The (001) facet of bcc Mo (6.3 Å film) was studied in DFT-LDA, where its mean density of states in a window of roughly ±0.2 eV centred on EF equals 1.298 states/eV per atom.